First-principles data

BaCo2Ge2 in I4/mmm | r²SCAN | density of electronic states g(E) within roughly 0.2 eV on either side of the Fermi level: 0.324 states/eV per atom
monoclinic Pd-Pt-Cu compound Pd₅PtCu₄ in P2/m | HISS | energy of mixing ΔE_mix (reference states: Pt₃Cu₂ and Pd₃Cu₂, both in space group R3̄m): 5.213 meV per atom
tetragonal BaFe₂Si₂ (barium iron silicide) in I4/mmm, (100) surface, 8.1 Å slab | HSE | theoretical VBM–CBM gap: 0.00 eV
tetragonal CaScSb (calcium scandium antimonide) in I4/mmm | GGA-PBEsol (remark: without LO-TO splitting) | maximum zone-center phonon frequency (no LO-TO splitting): 238 1/cm
orthorhombic Hf₂TaGe₆ (hafnium tantalum germanide) in C222 | r²SCAN+SOC | density of electronic states g(E) within roughly 0.2 eV on either side of the Fermi level: 0.264 states/eV per atom
hexagonal Ti₂Si (titanium silicide) in P6̄2m, (101̄0) surface, 5.9 Å slab | HSE | theoretical VBM–CBM gap: 0.00 eV
orthorhombic Mn-Fe-Co compound Mn₂Fe₂Co in Fmmm, (010) surface, 7.9 Å slab | HSE | theoretical VBM–CBM gap: 0.00 eV
Zr4TiO5 in C2/m | r²SCAN (remark: doubtful: the average over energy may be far from the value at the Fermi level itself, and can even change the other way) | density of electronic states g(E) within roughly 0.4 eV on either side of the Fermi level: 0.305 states/eV per atom
monoclinic CsSnSb (cesium tin antimonide) in C2/m | vdW-DF3-opt1 | density of electronic states g(E) within roughly 0.2 eV on either side of the Fermi level: 0.143 states/eV per atom
hexagonal W-Mo-Ru-Co compound WMoRu₃Co₃ in P6̄m2, Ni(Ru), on 1 of 9 sublattice sites | WC | density of electronic states g(E) within roughly 0.4 eV on either side of the Fermi level: 0.905 states/eV per atom
orthorhombic ordered Ga₀.₈Al₀.₂As in Imm2, (100) surface, 6.0 Å slab | HSE06@PBE | conduction band minimum below the vacuum level: 4.60 eV
trigonal Ba₂Sr₃Ta₄O₁₅ (barium strontium tantalum oxide) in P3m1 | GGA-PBEsol (remark: doubtful: the cell and its end members may not have kept one structure) | energy of mixing ΔE_mix (reference states: Ba₅Ta₄O₁₅ and Sr₅Ta₄O₁₅, both in space group P3̄m1): 2.208 meV per atom